With r2SCAN meta-GGA, we obtain for an O atom (bonded to 1 In, 1 Ga and 1 Zn; 3.66 Å from the defect) at an O vacancy (charge 0; the missing O was bonded to 1 In, 1 Ga and 2 Zn; nearest metals Ga at 1.6 Å, In at 1.7 Å, Zn at 2.4 Å, Zn at 2.5 Å and Zn at 3.5 Å) in amorphous indium gallium zinc oxide with an atomic ratio of In:Ga:Zn = 4:1:1 (remark: not checked against measurements; a learned potential made the glass; with the core hole its sign may differ) an initial-state O 1s core-level binding energy shift relative to the O average in the defect-free film of -0.09 eV and an initial-state ΔBE(O 1s) vs. the same atom without the defect of -0.02 eV.
Calculations on the reaction MoCl5 → MoCl4* + Cl* at a full inhibitor layer of ethanethiol (bound by EtSH + OH* → C2H5S* + H2O; 4.5 per nm²) on amorphous Al2O3 with 7.2 OH per 100 Å² of surface (1.11 nm² of surface per supercell) with rev-vdW-DF2//r2SCAN+rVV10 (remark: not checked against measurements; a surface atom is drawn up, over an unknown barrier; one patch of a glass that a learned potential made; the slab has a lower form) yield a reaction energy before product desorption, relative to the separated reactants of -0.24 eV.
With r2SCAN+rVV10, we obtain for a lone Mo atom on unsupported monolayer 1H-MoS2 with one S vacancy on the upper face, under 2% in-plane biaxial tension (deposited from above, final relaxed position, 80 atoms in the periodic sheet) a top filled electronic level, measured from the vacuum level on the side where the atom sits of -5.58 eV and a lowest unoccupied molecular orbital (LUMO) energy with respect to the vacuum on the atom's side of the sheet of -4.90 eV.
With r2SCAN meta-GGA, we obtain for the complex formed by a B atom occupying a Si lattice site and an O vacancy in sinoite (Si2N2O) (defect charge of -1) (remark: the vacancy's electrons may be shared out unevenly) an average partial charge from Bader analysis of 3 nitrogen atoms 1.9 Å away from the defect center of -2.28 e, a Bader atomic charge at a single Si site (distance to defect centre: 2.3 Å) of 1.66 e, a Bader atomic charge at a single Si site (distance to defect centre: 2.9 Å) of 3.12 e, an average partial charge from Bader analysis of 3 silicon atoms 3.1 Å away from the defect center of 3.12 e, a Bader atomic charge at a single N site (distance to defect centre: 3.2 Å) of -2.31 e and a Bader atomic charge at a single Si site (distance to defect centre: 3.2 Å) of 3.12 e.
With r2SCAN+rVV10 on rescaled r2SCAN geometries, we obtain for N trapped at a vacancy of C in TaC (Fm-3m) (remark: not checked against measurements) a log10 of the vacancy-to-host-atom ratio at which half of the nitrogen is trapped at 100 °C of -72.5, a log10 of the vacancy-to-host-atom ratio at which half of the nitrogen is trapped at 400 °C of -40.2 and a log10 of the vacancy-to-host-atom ratio at which half of the nitrogen is trapped at 800 °C of -25.2.
Calculations on a Ga atom (bonded to 4 O and 1 H; to 5 O without the defect; 1.77 Å from the defect) at an O vacancy holding one H (charge +1; as H on metal; the missing O was bonded to 3 Ga; nearest metals Ga at 1.8 Å, Ga at 1.9 Å, Ga at 2.4 Å, Ga at 3.3 Å and Ga at 3.6 Å) in a-Ga2O3 with r2SCAN meta-GGA (remark: such values missed their lab check; a learned potential made the glass) yield a ⁷¹Ga quadrupolar coupling constant C_Q of 9.7 MHz and an electric field gradient asymmetry parameter of 0.48.
Calculations on a free-standing 0.83 nm thick (010) film of NiSi (Pnma) (5 ML, T = 300 K, I ∥ [001]) with r2SCAN meta-GGA (remark: not checked against measurements) yield a width-normalised ballistic conductance for a chemical potential shift of -0.2 eV of 4.36 G₀/nm, a width-normalised ballistic conductance for a chemical potential shift of -0.1 eV of 4.33 G₀/nm, a width-normalised ballistic conductance for a chemical potential shift of +0.1 eV of 5.80 G₀/nm and a width-normalised ballistic conductance for a chemical potential shift of +0.2 eV of 6.43 G₀/nm.
Calculations on a Ga atom (with a share of the trapped electrons; neighbours O at 1.89, 1.92 and 1.93 Å; nearest metal Ga at 2.47 Å; 1.39 Å from the defect) at an O vacancy (charge 0; the missing O was bonded to 2 Ga and 1 Zn; nearest metals Ga at 1.4 Å, Ga at 1.4 Å, Zn at 2.1 Å, In at 3.1 Å and Zn at 3.2 Å) in amorphous indium gallium zinc oxide with an atomic ratio of In:Ga:Zn = 1:1:2 with HSE06 on r2SCAN geometries (remark: such values missed their lab check; a learned potential made the glass) yield a ⁷¹Ga quadrupolar coupling constant C_Q of 18.9 MHz and an electric field gradient asymmetry parameter of 0.62.
Calculations on the reaction Mo3Si(s) + MoO2Br2(g) → MoBr2(s) + SiO2(s) + 3 Mo(s) with optB88-vdW//rev-vdW-DF2 (remark: this method missed its lab check, putting depositions too far uphill) yield an electronic reaction energy ΔE_r of -4.12 eV, a Gibbs free energy of reaction at 200 °C and 1 bar partial pressure of each gas of -2.89 eV, a Gibbs free energy of reaction at 300 °C and 1 bar partial pressure of each gas of -2.66 eV and a Gibbs free energy of reaction at 400 °C and 1 bar partial pressure of each gas of -2.43 eV.
With optB88-vdW//rev-vdW-DF2, we obtain for Mo((CH3)3CN)2 adsorbed on Mo(111) (remark: the same calculation in rev-vdW-DF2 missed its lab check) an energy of formation from Mo(s), CH4(g), NH3(g) and H2(g) of 1.91 eV.
Calculations on ZrSi (Cmcm) (0.2 atomic percent excess zirconium) with RPBE + dilute-defect thermodynamics (remark: the same calculation in r2SCAN missed its lab check on diffusion in compounds; a lower path may exist) yield an apparent activation energy of b-axis diffusion at 300 °C, Si vacancy mechanism, formation plus migration of 5.05 eV, an apparent activation energy of b-axis diffusion at 300 °C, Zr vacancy mechanism, formation plus migration of 8.40 eV, an effective activation energy for diffusion along b via the Si antisite-vacancy pair at 300 °C (formation + migration) of 13.31 eV, an effective activation energy for diffusion along b via the Zr antisite-vacancy pair at 300 °C (formation + migration) of 4.14 eV, a Q_eff for b-axis diffusion via divacancies at 300 °C, E_f + E_m of 6.35 eV and an effective Arrhenius activation energy at 300 °C for interstitial diffusion of Si along [010], defect formation included of 8.65 eV.
Calculations on the aqueous cleavage of the B-O bond of B(OH)2-OSi(OH)3 (a cluster model of borosilicate glass) by NH2OH (by its O) (3 further explicit waters, etchant at 1 mol/L, an alternative to the lowest path found, associative path) with r2SCAN-D4/SMD//B3LYP-D4 (remark: this method missed its lab check) yield a Gibbs free energy of activation ΔG‡ at 25 °C for the greatest climb from the reactants or any previously reached minimum of 48.3 kJ mol⁻¹.